r²SCAN+U shifted to the HSE06 gap predicts that NiGaAtO6 in P-31c has a n∞ of 2.25, an electronic dielectric constant of 5.06, a refractive index n (λ = 589 nm) of 2.50, a birefringence in the long-wavelength limit of 0.077, a Δn(589 nm) of 0.128 and an E_onset (direct absorption, α = 1/μm) of 2.16 eV.
r²SCAN+U shifted to the HSE06 gap predicts that rhombohedral MnSi(BO3)2 in R-3 has a n∞ of 1.75, an electronic dielectric constant of 3.05, a refractive index n (λ = 589 nm) of 1.76, a birefringence in the long-wavelength limit of 0.067, a Δn(589 nm) of 0.069 and an Abbe number of 75.
r²SCAN shifted to the HSE06 gap gives orthorhombic Cu2O(PO4) in Pnnm a n∞ of 2.79, an electronic dielectric constant of 7.78, a refractive index n (λ = 589 nm) of 3.15, a birefringence in the long-wavelength limit of 0.752, a Δn(589 nm) of 2.867 and an E_onset (direct absorption, α = 1/μm) of 1.58 eV.
r²SCAN+rVV10 shifted to the HSE06 gap gives monoclinic PdTeO3 in C2/m a n∞ of 2.27, an electronic dielectric constant of 5.16, a refractive index n (λ = 589 nm) of 2.40, a birefringence in the long-wavelength limit of 0.224, a Δn(589 nm) of 0.289 and an E_onset (direct absorption, α = 1/μm) of 2.67 eV.
r²SCAN shifted to the HSE06 gap predicts that LiCaPuF8 in C2 has a n∞ of 1.65, an electronic dielectric constant of 2.71, a refractive index n (λ = 589 nm) of 1.68, a birefringence in the long-wavelength limit of 0.061, a Δn(589 nm) of 0.071 and an Abbe number of 21.
r²SCAN shifted to the HSE06 gap predicts that rhombohedral La2MgSnO6 in R-3 has a n∞ of 2.00, an electronic dielectric constant of 4.00, a refractive index n (λ = 589 nm) of 2.04, a birefringence in the long-wavelength limit of 0.067, a Δn(589 nm) of 0.070 and an Abbe number of 42.
r²SCAN+rVV10 shifted to the HSE06 gap gives orthorhombic Rb3SBr in Pnma a n∞ of 1.74, an electronic dielectric constant of 3.04, a refractive index n (λ = 589 nm) of 1.81, a birefringence in the long-wavelength limit of 0.021, a Δn(589 nm) of 0.032 and an E_onset (direct absorption, α = 1/μm) of 2.93 eV.
r²SCAN+rVV10 shifted to the HSE06 gap predicts that monoclinic CsRbNpS3 in C2/c has a n∞ of 2.03, an electronic dielectric constant of 4.11, a refractive index n (λ = 589 nm) of 2.23, a birefringence in the long-wavelength limit of 0.278, a Δn(589 nm) of 0.584 and an E_onset (direct absorption, α = 1/μm) of 2.35 eV.
r²SCAN shifted to the HSE06 gap gives rhombohedral scandia in R-3c a n∞ of 1.99, an electronic dielectric constant of 3.97, a refractive index n (λ = 589 nm) of 2.03, a birefringence in the long-wavelength limit of 0.063, a Δn(589 nm) of 0.068 and an Abbe number of 40. In experiments on Sc2O3 (Ia-3), the electronic permittivity is 3.96 (square of refractive index). In experiments on Sc2O3 (phase not stated), the refractive index is 1.994 (at 589 nm, only one index listed).
r²SCAN+rVV10 shifted to the HSE06 gap predicts that K2ScCrSe4 in P2/m has a n∞ of 2.56, an electronic dielectric constant of 6.54, a refractive index n (λ = 589 nm) of 3.01, a birefringence in the long-wavelength limit of 0.258, a Δn(589 nm) of 0.567 and an E_onset (direct absorption, α = 1/μm) of 2.10 eV.
r²SCAN+U shifted to the HSE06 gap gives tetragonal Ba2CoNbO6 in I4/mmm a n∞ of 2.30, an electronic dielectric constant of 5.30, a refractive index n (λ = 589 nm) of 2.46, a birefringence in the long-wavelength limit of 0.167, a Δn(589 nm) of 0.298 and an E_onset (direct absorption, α = 1/μm) of 2.66 eV.
r²SCAN+U shifted to the HSE06 gap predicts that triclinic CdMn2(P2O7)2 in P-1 has a n∞ of 1.75, an electronic dielectric constant of 3.05, a refractive index n (λ = 589 nm) of 1.78, a birefringence in the long-wavelength limit of 0.137, a Δn(589 nm) of 0.164 and an Abbe number of 29.
r²SCAN+rVV10 shifted to the HSE06 gap predicts that triclinic SrAsS3 in P1 has a n∞ of 2.27, an electronic dielectric constant of 5.13, a refractive index n (λ = 589 nm) of 2.42, a birefringence in the long-wavelength limit of 0.187, a Δn(589 nm) of 0.243 and an E_onset (direct absorption, α = 1/μm) of 2.64 eV.
r²SCAN shifted to the HSE06 gap with spin–orbit coupling predicts that rhombohedral bismuth magnesium titanate in R3 has a n∞ of 2.40, an electronic dielectric constant of 5.75, a refractive index n (λ = 589 nm) of 2.51, a birefringence in the long-wavelength limit of 0.107, a Δn(589 nm) of 0.138 and an Abbe number of 16.
r²SCAN shifted to the HSE06 gap predicts that monoclinic Ag2Sc2US6 in C2/m has a n∞ of 2.44, an electronic dielectric constant of 5.97, a refractive index n (λ = 589 nm) of 2.59, a birefringence in the long-wavelength limit of 0.133, a Δn(589 nm) of 0.184 and an E_onset (direct absorption, α = 1/μm) of 2.54 eV.
r²SCAN shifted to the HSE06 gap predicts that monoclinic Rb(O2)3 in C2/c has a n∞ of 3.57, an electronic dielectric constant of 12.7, a birefringence in the long-wavelength limit of 3.101, a Δn(589 nm) of 1.304, an E_onset (direct absorption, α = 1/μm) of 0.49 eV and a calculated absorption edge offset above Eg of 0.00 eV.
r²SCAN+U+rVV10 shifted to the HSE06 gap predicts that triclinic C10H22MnN4O16P4 in P-1 has a n∞ of 1.64, an electronic dielectric constant of 2.68, a refractive index n (λ = 589 nm) of 1.65, a birefringence in the long-wavelength limit of 0.131, a Δn(589 nm) of 0.139 and an Abbe number of 54.
r²SCAN+rVV10 shifted to the HSE06 gap gives monoclinic Ca6As2PI3 in C2/m a n∞ of 2.38, an electronic dielectric constant of 5.67, a refractive index n (λ = 589 nm) of 2.61, a birefringence in the long-wavelength limit of 0.012, a Δn(589 nm) of 0.061 and an E_onset (direct absorption, α = 1/μm) of 2.58 eV.
r²SCAN+rVV10 shifted to the HSE06 gap gives triclinic C14H14MoO6 in P-1 a n∞ of 1.83, an electronic dielectric constant of 3.34, a refractive index n (λ = 589 nm) of 1.88, a birefringence in the long-wavelength limit of 0.127, a Δn(589 nm) of 0.136 and an Abbe number of 21.
r²SCAN+rVV10 shifted to the HSE06 gap predicts that C22H23ClN2O3 in P1 has a n∞ of 1.72, an electronic dielectric constant of 2.95, a refractive index n (λ = 589 nm) of 1.75, a birefringence in the long-wavelength limit of 0.123, a Δn(589 nm) of 0.137 and an Abbe number of 34.
r²SCAN shifted to the HSE06 gap predicts that tetragonal AcZnPa2N5 in I4/mcm has a n∞ of 3.04, an electronic dielectric constant of 9.24, a refractive index n (λ = 589 nm) of 3.47, a birefringence in the long-wavelength limit of 0.200, a Δn(589 nm) of 0.279 and an E_onset (direct absorption, α = 1/μm) of 1.89 eV.
r²SCAN+rVV10 shifted to the HSE06 gap predicts that AgPSe2 in P212121 has a n∞ of 2.79, an electronic dielectric constant of 7.80, a refractive index n (λ = 589 nm) of 3.23, a birefringence in the long-wavelength limit of 0.271, a Δn(589 nm) of 0.500 and an E_onset (direct absorption, α = 1/μm) of 2.26 eV.
r²SCAN shifted to the HSE06 gap predicts that zinc metagermanate ilmenite has a n∞ of 1.92, an electronic dielectric constant of 3.67, a refractive index n (λ = 589 nm) of 1.94, a birefringence in the long-wavelength limit of 0.023, a Δn(589 nm) of 0.023 and an Abbe number of 48.
r²SCAN shifted to the HSE06 gap predicts that monoclinic K2Be2O3 in P21/c has a n∞ of 1.61, an electronic dielectric constant of 2.60, a refractive index n (λ = 589 nm) of 1.63, a birefringence in the long-wavelength limit of 0.020, a Δn(589 nm) of 0.021 and an Abbe number of 55.
r²SCAN shifted to the HSE06 gap gives rhombohedral Gd6SeO12 in R-3 a n∞ of 2.00, an electronic dielectric constant of 4.00, a refractive index n (λ = 589 nm) of 2.04, a birefringence in the long-wavelength limit of 0.004, a Δn(589 nm) of 0.000 and an Abbe number of 38.
r²SCAN+U shifted to the HSE06 gap gives rhombohedral lanthanum titanium trioxide in R-3c a n∞ of 2.29, an electronic dielectric constant of 5.24, a refractive index n (λ = 589 nm) of 2.49, a birefringence in the long-wavelength limit of 0.071, a Δn(589 nm) of 0.150 and an E_onset (direct absorption, α = 1/μm) of 2.43 eV.
r²SCAN+rVV10 shifted to the HSE06 gap gives Ag2SiSe3 in Cmc21 a n∞ of 2.69, an electronic dielectric constant of 7.26, a refractive index n (λ = 589 nm) of 3.08, a birefringence in the long-wavelength limit of 0.086, a Δn(589 nm) of 0.164 and an E_onset (direct absorption, α = 1/μm) of 1.86 eV.
r²SCAN+rVV10 shifted to the HSE06 gap gives rhombohedral KTlAl2Cl8 in R-3 a n∞ of 1.69, an electronic dielectric constant of 2.85, a refractive index n (λ = 589 nm) of 1.71, a birefringence in the long-wavelength limit of 0.010, a Δn(589 nm) of 0.010 and an Abbe number of 42.
r²SCAN+rVV10 shifted to the HSE06 gap gives tetragonal BaScTe2F in P4/mmm a n∞ of 2.74, an electronic dielectric constant of 7.49, a refractive index n (λ = 589 nm) of 3.23, a birefringence in the long-wavelength limit of 0.602, a Δn(589 nm) of 0.939 and an E_onset (direct absorption, α = 1/μm) of 1.59 eV.
r²SCAN+U shifted to the HSE06 gap gives cubic NiPaF6 in Fm-3m a n∞ of 1.44, an electronic dielectric constant of 2.06, a refractive index n (λ = 589 nm) of 1.45, an Abbe number of 70, an E_onset (direct absorption, α = 1/μm) of 5.94 eV and a calculated absorption edge offset above Eg of 2.65 eV.
r²SCAN+rVV10 shifted to the HSE06 gap predicts that tetragonal Ca3Cu2O4Br2 in I4/mmm has a n∞ of 2.13, an electronic dielectric constant of 4.56, a refractive index n (λ = 589 nm) of 2.27, a birefringence in the long-wavelength limit of 0.363, a Δn(589 nm) of 0.505 and an Abbe number of 9.3.
r²SCAN shifted to the HSE06 gap predicts that rhombohedral Sr3RhCmO6 in R-3c has a n∞ of 2.09, an electronic dielectric constant of 4.37, a refractive index n (λ = 589 nm) of 2.15, a birefringence in the long-wavelength limit of 0.135, a Δn(589 nm) of 0.154 and an Abbe number of 26.